formula, space group, functional, remark, mixing energy relative to Ga2O3 and Y2O3 in the R-3c structure [meV per atom]
YGaO3, No. 161, BLYP, doubtful: it includes the strain energy of another functional's geometry, 43.76